Ru(0001) slab, initially bare, with S surface coverage of 5.3 atoms per square nanometre, cell area 0.76 nm² by rev-vdW-DF2//r2SCAN+rVV10 (remark: r2SCAN+rVV10 missed its lab check on level shifts) => E_vac − E_F 5.49 eV, shift in work function (ΔΦ) caused by the surface modification 0.26 eV
(CH3)3CN/Mo(321), A = 1.67 nm² by rev-vdW-DF2 => φ (coverage 0.6 nm⁻²) 4.17 eV, average QTAIM (Bader) charge per adsorbate at 0.6 nm⁻² -0.93 e, φ (coverage 1.2 nm⁻²) 3.92 eV, average QTAIM (Bader) charge per adsorbate at 1.2 nm⁻² -0.94 e, φ (coverage 1.8 nm⁻²) 3.72 eV, average QTAIM (Bader) charge per adsorbate at 1.8 nm⁻² -0.95 e
copper in Fm-3m, freestanding 1.86 nm (111) film, slab of 9 atomic layers, ordered H adlayer (9 atoms/nm²) on the top surface by r2SCAN meta-GGA (remark: this method missed its lab check on elements' work functions) => average work function of the top and bottom surfaces 4.82 eV
initially bare TiN(100), after adsorbing 5.6 Cl per nm², 0.71 nm² cell by rev-vdW-DF2//r2SCAN+rVV10 => E_vac − E_F 6.00 eV, shift in work function (ΔΦ) caused by the surface modification 2.82 eV
iridium in Fm-3m, freestanding 3.11 nm (111) film, slab of 14 atomic layers, ordered O adlayer (7.8 atoms/nm²) on the top surface by r2SCAN meta-GGA (remark: this method missed its lab check on elements' work functions) => average work function of the top and bottom surfaces 5.82 eV
NH* adlayer on hexagonal MoSi2(10-11) (Si termination), A = 1.07 nm² by rev-vdW-DF2 (remark: the surface itself rearranges; lies above a mixture of thinner and denser layers in rev-vdW-DF2; may be far too high, as forms that rebuild the surface were set aside) => φ (coverage 16.9 nm⁻²) 2.59 eV, average QTAIM (Bader) charge per adsorbate at 16.9 nm⁻² -1.45 e